Formula, Symmetry, Method, Remark, E − E(P42/mnm) [meV atom⁻¹]
C1 Se2, Cmce, PBEsol+D3, doubtful: it includes the strain energy of another functional's geometry, -28.61